Computed values

[PET-MAD-S 1.6 (machine-learned potential)] CaNb3O8 [Cm], neutral Nb vacancy (site 2 of 3), 36-atom cell, from the pure elements: defect formation energy = 8.53 eV
[r2SCAN] YScCu2Ga2 [P-3m1]: mean atomic volume = 17.8 Å³/atom
[r2SCAN] Ga3S4 [I41/amd]: N(E) within ~0.4 eV of EF = 0.263 states/eV per atom
[r2SCAN] Sc5Pt4Sn [P4/mmm]: E_f = -1.17 eV/atom
[HSE06] MgZrTa2O8 [P2], neutral Va_Ta defect (site 1 of 2), periodic cell with 24 atoms: theoretical widest DOS gap near the Fermi level EF = 1.676 eV, theoretical E_LUMO − E_HOMO = 0.394 eV, total magnetization of the cell = 5 μ_B, highest spin moment of any atom = 1.104 μ_B
[DD-RSH-CAM] magnesium indium selenide [I-42m]: theoretical widest DOS gap near the Fermi level EF = 2.413 eV, theoretical E_LUMO − E_HOMO = 2.413 eV
[LDA] ordered Cd0.4Zn0.6O [Imm2], Ag_Cd defect, on 1 of 6 sublattice sites (remark: doubtful: it includes the strain energy of another functional's geometry): substitution energy E_sub = 2.75 eV
[r2SCAN] U2RuC2 [I4/mmm], (001) surface plane, 6.2 Å thick film: specific surface energy = 1.91 J/m2